When elpasolite-type FeLiK₂F₆ is calculated with r2SCAN+U, the volume is 12.7 Å³/atom.